Simulation summary

formula & functional & remark & shortest distance to an Ta atom at the transition state of the lowest-barrier hop [Å] & elevation above the unadsorbed surface's outermost atom at the activated state of the easiest hop [Å] & Bader charge in the transition state (TS) of the easiest hop [e] & absolute value of the Hirshfeld-projected spin moment on the adatom, easiest-hop TS [Bohr magnetons] \\
\hline
one C adatom on pristine θ-TaN(0001) with Ta termination & rev-vdW-DF2 & - & 1.99 & 1.25 & -1.34 & 0.00 \\
Cu monomer on Ta(110) with a quarter of the first-layer atoms replaced by Ni & GGA-PBEsol & the added element's arrangement is assumed & 2.49 & 2.03 & -0.35 & 0.00 \\
isolated Co adatom on a pseudomorphic Ta monolayer on Mo(110) & r2SCAN+rVV10 & functionals disagree on its spin; the added element's arrangement is assumed & 2.45 & 1.97 & -0.35 & 1.95 \\